DFT results

crystal & space group & system & functional & result \\
\hline
Ge2N2O & #36 & biaxially strained by +0.8% in the (001) plane & r²SCAN & calculated Eg 3.32 eV \\
Ta2NbIr & #40 & - & LDA & D(E) averaged from about 0.2 eV below to about 0.2 eV above EF 0.551 states/eV per atom \\
SrCa3Ni4C4 & I-42m & - & revTPSS & D(E) averaged from about 0.4 eV below to about 0.4 eV above EF 0.436 states/eV per atom \\
TiAgZnAl & #216 & - & SevenNet-l3i5 (machine-learned potential) & polycrystalline shear modulus in the Voigt-Reuss-Hill approximation 8.36 GPa; VRH Young's modulus 24.41 GPa; single-crystal elastic constant C11 102.0 GPa; single-crystal elastic constant C12 98.67 GPa; single-crystal elastic constant C44 20.51 GPa; Poisson's ratio (Voigt–Reuss–Hill average) 0.459 \\